First-principles data

According to r²SCAN+rVV10, a surface O atom (bonded to 2 Si, and to Al of the adsorbate; 0.2 Å above the adsorbate-free surface's top heavy atom) beside intact adsorbed AlCl3 on bare alpha-quartz SiO2 (0001) with a siloxane (Si–O–Si) bridged termination (surface coverage 0.70 nm⁻²) has a smallest bond length d(O–Si) of 1.67 Å, an O-Si bond length (max) of 1.68 Å and a bond length between surface O and adsorbate Al of 2.06 Å.